Calculated properties

formula & symmetry & theory & result \\
\hline
BeGaAlGeN₄ & I4̄ & r2SCAN meta-GGA & mean linear thermal expansion coefficient at 300 K within the full quasi-harmonic approximation (r2SCAN) 3.8 ppm/K; r²SCAN fraction of the positive part of CTE(300 K) compensated by modes with γi < 0 1 % \\
Mo₃Au₂N₂ & P6₃/mmc & r2SCAN meta-GGA & mean linear thermal expansion coefficient at 300 K within the full quasi-harmonic approximation (r2SCAN) 9.7 ppm/K; r²SCAN fraction of the positive part of CTE(300 K) compensated by modes with γi < 0 0.00 %; minimum principal CTE α_min at 300 K (r2SCAN) 8.8 ppm/K; maximum coefficient of linear thermal expansion in any direction at 300 K (r2SCAN) 9.5 ppm/K \\
Ca₂Ta₂O₇ & Fd3̄m & r2SCAN meta-GGA & mean linear thermal expansion coefficient at 300 K within the full quasi-harmonic approximation (r2SCAN) 7.3 ppm/K; r²SCAN fraction of the positive part of CTE(300 K) compensated by modes with γi < 0 1 % \\
LiFe₇Co₁₆Sn₇P & F4̄3m & r2SCAN meta-GGA & mean linear thermal expansion coefficient at 300 K within the full quasi-harmonic approximation (r2SCAN) 11.0 ppm/K; r²SCAN fraction of the positive part of CTE(300 K) compensated by modes with γi < 0 0.00 % \\
Sr8NiFe6RhO24 & Pm-3m & r2SCAN meta-GGA & mean linear thermal expansion coefficient at 300 K within the full quasi-harmonic approximation (r2SCAN) 15.0 ppm/K; r²SCAN fraction of the positive part of CTE(300 K) compensated by modes with γi < 0 0.00 % \\
LiCuSi2B12 & Pc & r2SCAN meta-GGA & mean linear thermal expansion coefficient at 300 K within the full quasi-harmonic approximation (r2SCAN) 6.0 ppm/K; r²SCAN fraction of the positive part of CTE(300 K) compensated by modes with γi < 0 0.00 % \\
Cs₄In₃AlSi₂P₈ & P2₁2₁2 & r²SCAN+rVV10 & mean linear thermal expansion coefficient at 300 K within the full quasi-harmonic approximation (r2SCAN) 16.2 ppm/K; r²SCAN fraction of the positive part of CTE(300 K) compensated by modes with γi < 0 0.00 % \\
NiGaSn & R-3m & r2SCAN meta-GGA & mean linear thermal expansion coefficient at 300 K within the full quasi-harmonic approximation (r2SCAN) 16.9 ppm/K; r²SCAN fraction of the positive part of CTE(300 K) compensated by modes with γi < 0 0.00 % \\